DFT results

Gd-Au compound GdAu (Cmcm), (110) slab, top layer Au, then Gd
functional: DFT (r2SCAN)
vertical relaxation of surface gold (negative towards the centre of the slab): -0.20 Å

(01-12)-oriented Mg2Ni3Si Laves phase surface, top layer half a plane of NiSi, then Mg
functional: DFT (r2SCAN)
vertical relaxation of surface nickel (negative towards the centre of the slab): -0.12 Å
vertical relaxation of surface silicon (negative towards the centre of the slab): -0.11 Å

Ca5Pd2 (C2/c), (100) surface, ending in Ca over Pd
functional: DFT (r2SCAN)
vertical relaxation of surface calcium (negative towards the centre of the slab): -0.12 Å

(10-1)-oriented L-LiTa3O8 surface, top layer O, then 2 O and O
functional: DFT (r2SCAN)
vertical relaxation of surface oxygen (negative towards the centre of the slab): 0.15 Å

fluorite-type PtSn2 (Fm-3m), (111) surface, ending in Sn over Pt
functional: DFT (r2SCAN)
vertical relaxation of surface tin (negative towards the centre of the slab): 0.00 Å

(011)-oriented K2Be(SeO4)2·2H2O surface (P21/c), top layer OH, then O
functional: DFT (r2SCAN)
vertical relaxation of surface hydrogen (negative towards the centre of the slab): -0.48 Å
vertical relaxation of surface oxygen (negative towards the centre of the slab): -0.16 Å

K2Na2IrO4 (P21/c), (10-2) surface, ending in K over Na
functional: DFT (r2SCAN)
vertical relaxation of surface potassium (negative towards the centre of the slab): -0.27 Å

(2-1-11)-oriented Ti6ON2 surface (P-31m), top layer 3 Ti, then ON2
functional: DFT (r2SCAN)
vertical relaxation of surface titanium (negative towards the centre of the slab): -0.12 Å